* wolfram [No. 229], N atom adsorption on the (110) surface, surface: vicinal (5 4 -1) (no reconstruction), step-edge direction: [1-11], terrace width: 11.6 Å, coverage: 1 N per 8.2 Å of step, adsorption site: step, coordination: 2 W (step edge) + 1 W (step foot): DFT (PBEsol) (remark: not checked against measurements; on a coarse k-mesh; may be a saddle) energy above the most favorable binding site at the step 0.22 eV
* Ru [P63/mmc], adsorbed atomic Br on the (0001) surface, unreconstructed, with the B step (close-packed, with a triangular microfacet), on the vicinal (01-19) surface with terraces 10.5 Å wide on average, between A and B steps in turn, one Br per 8.1 Å of step, with Br at the step, in an hcp hollow, bonded to 1 Ru of the step's edge and 2 Ru of the terrace: DFT (PBEsol) (remark: not checked against measurements; on a coarse k-mesh; may be a saddle) energy above the most favorable binding site at the step 0.32 eV